Simulation summary

Crystal & Case & Functional & Remark & Result \\
\hline
the reaction WOF4* + Zn* → WOF3* + ZnF* on W(110) & - & rev-vdW-DF2 & this method puts whole depositions too far uphill & reaction energy with each species adsorbed separately -0.49 eV \\
CHCHCHCHC* dissociation into CHCHCHC* and CH* on the Al/Ni-terminated NiAl(110) surface & - & RPBE//rev-vdW-DF2 & not checked against measurements & reaction energy with each species adsorbed separately 0.60 eV \\
reaction W((CH3)3CN)2(N(CH3)2)2* → W((CH3)3CN)2(CH3NCH2)(N(CH3)2)* + H* on Si-terminated tetragonal WSi2(112) & - & RPBE//rev-vdW-DF2 & this method puts whole depositions too far uphill & reaction energy with each species adsorbed separately 0.07 eV \\
reaction Ru(tmm)(CO)3* → Ru(CH2C(CH)CH2)(CO)3* + H* on Ru(10-11) & tmm: trimethylenemethane & RPBE//rev-vdW-DF2 & this method puts whole depositions too far uphill & reaction energy with each species adsorbed separately -0.68 eV \\
clean CoSi₂(111) surface with Si-Co-Si trilayer termination & reaction SiMe3(NMe2) → SiMe3* + NMe2* (SiMe3(NMe2) = (dimethylamino)trimethylsilane), 1.10 nm² cell & optB88-vdW//r2SCAN+rVV10 & not checked against measurements & ΔE_rxn (separated reactants → adsorbed products) -0.60 eV \\
reaction HF* + O* → OH* + F* on Mo(111) & - & RPBE//rev-vdW-DF2 & not checked against measurements & reaction energy with each species adsorbed separately -1.15 eV \\
splitting of chemisorbed CH₂ into adsorbed CH and a hydrogen adatom on Si-terminated TaSi₂(101̄2) & - & rev-vdW-DF2 & not checked against measurements; the surface itself rearranges & reaction energy with each species adsorbed separately -0.17 eV \\
reaction Rh(MeCp)* + O* → Rh(cyclo[C(CH2)CHCHCHCH])* + OH* on Rh(111) & - & RPBE//rev-vdW-DF2 & this method puts whole depositions too far uphill & reaction energy with each species adsorbed separately 0.91 eV \\
clean Si(001)-2×1 with a lateral cell of four dimers & reaction Si2H6(g) → SiH3* + SiH3* (dissociative adsorption; the two halves go to facing atoms of two dimer rows) at whichever two nearby dimer atoms give the lowest path (bare Si and bare Si), 1.18 nm² cell & HSE06-D3(BJ)//r2SCAN+rVV10 & not checked against measurements; a state with two lone dangling bonds may have a lower, spin-polarized form; its electronic state is in doubt & energy change on going from the separated reactants to the product -2.38 eV \\
the reaction SiHCl* → SiH* + Cl* on Si-terminated MnP-type RhSi(011) (axes b < a < c) & - & rev-vdW-DF2 & not checked against measurements & reaction energy with each species adsorbed separately -0.04 eV \\
CH₂NH* → CH₂* + NH* on Pt(111) & - & r2SCAN+rVV10//rev-vdW-DF2 & not checked against measurements & reaction energy with each species adsorbed separately -0.02 eV \\
conversion of adsorbed Ti(N(CH₃)₂)2Cl₂ and Al(CH₃)₃ species into adsorbed Ti(N(CH₃)₂)2Cl and Al(CH₃)₃Cl species on Al₃Ti(110) with Al termination & - & RPBE//rev-vdW-DF2 & this method puts whole depositions too far uphill & reaction energy with each species adsorbed separately -0.11 eV \\
reaction TiBr4* + SiCl3* → TiBr3* + SiBrCl3* on Si-terminated C49-TiSi2(021) (axes a < c < b) & - & rev-vdW-DF2 & this method puts whole depositions too far uphill; the surface itself rearranges & reaction energy with each species adsorbed separately -0.23 eV \\
reaction Al(N(CH3)2)2(iPr-amd)* → Al(N(CH3)2)2* + iPr-amd* on Al/Co-terminated CoAl(110) & iPr-amd: N,N'-diisopropylacetamidinate & RPBE//rev-vdW-DF2 & this method puts whole depositions too far uphill & reaction energy with each species adsorbed separately 0.08 eV \\
the reaction HCN* → CH* + N* on Si-terminated NiSi2(111) & - & RPBE//rev-vdW-DF2 & not checked against measurements & reaction energy with each species adsorbed separately 0.97 eV \\
reaction Ir(acac)* + H* → Ir* + Hacac* on Ir(211) & Hacac: acetylacetone (enol), acac: acetylacetonate & optB88-vdW//rev-vdW-DF2 & this method puts whole depositions too far uphill & reaction energy with each species adsorbed separately 0.43 eV \\
the reaction CH2CHCHCHCHCH* → CH2CHCHCCHCH* + H* on Cu(111) & - & rev-vdW-DF2 & not checked against measurements & reaction energy with each species adsorbed separately 0.50 eV \\
reaction Al(C2H5)(Cp)* → Al(C2H5)* + (Cp)* on Al/Ir-terminated IrAl(110) & - & r2SCAN+rVV10//rev-vdW-DF2 & this method puts whole depositions too far uphill & reaction energy with each species adsorbed separately 0.32 eV \\
the reaction Ni(CH2CHCH2)(Cp)* → Ni(CH2CCH2)(Cp)* + H* on Ni-terminated δ-Ni2Si(100) (axes b < a < c) & - & rev-vdW-DF2 & this method puts whole depositions too far uphill & reaction energy with each species adsorbed separately 0.44 eV \\
surface reaction SiCl₃OH_ads → SiCl₃_ads + OH_ads on Mo₅Si₃(110), Si termination & - & RPBE//rev-vdW-DF2 & not checked against measurements & reaction energy with each species adsorbed separately -0.16 eV \\
reaction HBr* + O* → OH* + Br* on Mo/N-terminated β-Mo2N(001) & - & optB88-vdW//rev-vdW-DF2 & not checked against measurements & reaction energy with each species adsorbed separately -1.83 eV \\
CH₃NH* → CH₃* + NH* on Ni(111) & - & optB88-vdW//rev-vdW-DF2 & not checked against measurements & reaction energy with each species adsorbed separately -0.35 eV \\
surface reaction SiCl₃CH₃_ads → CH₃_ads + SiCl₃_ads on NbSi₂(101̄2), Si termination & - & optB88-vdW//rev-vdW-DF2 & not checked against measurements & reaction energy with each species adsorbed separately -0.44 eV \\
Ta(110) with its terrace covered by 3.3 Br per nm² & etch step *TaBr3 + *Br → TaBr4(g) (the Ta is an adatom, and takes Br from the terrace), 1.23 nm² cell & r2SCAN+rVV10 & not checked against measurements; its electronic state is in doubt & reaction energy with the products still adsorbed 0.55 eV \\